We ran DFT-LDA on the (100) surface of Ni2GeSi (Pmn21) (5.1 Å film) and found that its specific surface energy is 2.2 J m⁻².
We ran PET-OMat-S (machine-learned potential) on a CuCoSi2(010) slab (#31) (15.6 Å thin film) and found that its specific surface energy is 1.6 J m⁻².
When the (11-20) surface of delafossite AgAlO2 (R-3m) (5.8 Å film) is calculated with PET-MAD-S 1.6 (machine-learned potential), the specific surface energy is 1.3 J m⁻².
When a Zn2MgTe3(100) slab (#44) (6.5 Å thin film) is calculated with r2SCAN meta-GGA, the specific surface energy is 0.4 J m⁻².
When an ilmenite magnesium metastannate(11-20) slab (10.6 Å thin film) is calculated with rigid-ion Morse (force field), the specific surface energy is 1.9 J m⁻².
When the (0001) surface of hcp Al (P63/mmc) (4.7 Å film) is calculated with MS2 (remark: doubtful: it includes the strain energy of another functional's geometry), the specific surface energy is 0.9 J m⁻². As measured, Al (Fm-3m) has a mean surface energy of 0.98 J/m².
When a γ-tin difluoride(001) slab (8.2 Å thin film) is calculated with r2SCAN meta-GGA (remark: doubtful: it includes the strain energy of another functional's geometry), the specific surface energy is 0.1 J m⁻².
We ran AM05 on a Hg2CdTe3(010) slab (#44) (13.8 Å thin film) (remark: doubtful: it includes the strain energy of another functional's geometry) and found that its specific surface energy is 0.2 J m⁻².
We ran MACE-MPA-0 (machine-learned potential) on the (110) surface of BaPbSO6 (F-43m) (5.9 Å film) (remark: doubtful: the cells may differ in a second way, such as a distortion that only some of them made, so their differences needn't come from the stated change) and found that its specific surface energy is 0.3 J m⁻².
We ran AM05 on the (11-20) surface of ZrNbN2 (P-6m2) (4.6 Å film) (remark: doubtful: it includes the strain energy of another functional's geometry) and found that its specific surface energy is 2.7 J m⁻².
When the (11-20) surface of Pd2BiSb (P-6m2) (10.5 Å film) is calculated with r2SCAN+rVV10 (remark: doubtful: it includes the strain energy of another functional's geometry), the specific surface energy is 0.9 J m⁻².
We ran DFT (PBEsol) on a chromium(III) nitride(11-20) slab (#187) (6.6 Å thin film) (remark: doubtful) and found that its specific surface energy is 3.0 J m⁻².
We ran r2SCAN meta-GGA on an Al2NiCo(100) slab (#51) (8.1 Å thin film) (remark: doubtful: it includes the strain energy of another functional's geometry) and found that its specific surface energy is 2.0 J m⁻².
We ran RPBE on a MgSr2B2O6(100) slab (#12) (3.9 Å thin film) (remark: doubtful: it includes the strain energy of another functional's geometry) and found that its specific surface energy is 1.0 J m⁻².
We ran r2SCAN+D3(BJ) on the (100) surface of In2O3 (C2/m) (11.6 Å film) (remark: doubtful: it includes the strain energy of another functional's geometry) and found that its specific surface energy is 1.1 J m⁻².
When an orthorhombic Ca3NAs(001) slab (13.3 Å thin film) is calculated with DFT (PBE) (remark: doubtful: it includes the strain energy of another functional's geometry), the specific surface energy is 0.9 J m⁻².
When the (010) facet of strontianite (strontium carbonate) (10.3 Å thin film) is calculated with PBE+D3, the specific surface energy is 1.0 J m⁻².
When a SnPb(100) slab (#51) (7.1 Å thin film) is calculated with SevenNet-l3i5 (machine-learned potential), the specific surface energy is 0.2 J m⁻².
When the (100) surface of Al6P3Sb2As (C2) (6.1 Å film) is calculated with PET-OMAD-S (machine-learned potential), the specific surface energy is 0.7 J m⁻².
When a RuCuBaAs2(100) slab (#119) (4.1 Å thin film) is calculated with MACE-MPA-0 (machine-learned potential), the specific surface energy is 0.6 J m⁻².
We ran EAM (force field) on a gold(311) slab (#225) (8.6 Å thin film) and found that its specific surface energy is 1.5 J m⁻². When Au (Fm-3m) is measured, the mean surface energy is 1.4 J/m² (solid-vapor).
When the (010) surface of IrCuGe2 (Pnnm) (13.1 Å film) is calculated with DFT (PBEsol), the specific surface energy is 1.3 J m⁻².
When a rubidium graphite(10-10) slab (#191) (4.3 Å thin film) is calculated with PET-OMat-S (machine-learned potential), the specific surface energy is 2.0 J m⁻².
When the (010) surface of NiAl3 (Pnma) (11.1 Å film) is calculated with DFT (PBE), the specific surface energy is 1.5 J m⁻².
When a Ga3InAs3Sb(010) slab (#8) (4.2 Å thin film) is calculated with PET-OMAD-S (machine-learned potential), the specific surface energy is 0.5 J m⁻².
We ran MACE-MPA-0+D3(BJ) (machine-learned potential) on the (110) surface of stishovite (SiO2) (P42/mnm) (6.0 Å film) and found that its specific surface energy is 1.2 J m⁻². In the lab, SiO2 (amorphous) shows a mean surface energy of 0.26 J/m² (siloxane (Si-O-Si) surface).
We ran PET-MAD-S 1.6 (machine-learned potential) on the (0001) surface of beta-Si3N4 (P63/m) (5.9 Å film) and found that its specific surface energy is 2.9 J m⁻². Measurements on Si3N4 (phase not stated) find a mean surface energy of 1.8 J/m² (powder, clean, not oxidised).
When an Al4GeO8(001) slab (#12) (15.2 Å thin film) is calculated with DFT-LDA (remark: doubtful: it includes the strain energy of another functional's geometry), the specific surface energy is 1.9 J m⁻².
We ran DFT (PBE) on a Lu2Si3N4O3(100) slab (#113) (7.6 Å thin film) and found that its specific surface energy is 2.4 J m⁻².
When a chalcopyrite zinc tin diarsenide(110) slab (#122) (8.3 Å thin film) is calculated with optB88-vdW, the specific surface energy is 0.7 J m⁻².
We ran PET-MAD-S 1.6 (machine-learned potential) on the (010) surface of TaIrSi (Pnma) (5.7 Å film) and found that its specific surface energy is 3.0 J m⁻².
When a beta-tritin tetranitride(0001) slab (#176) (6.9 Å thin film) is calculated with DFT (PBEsol), the specific surface energy is 1.4 J m⁻².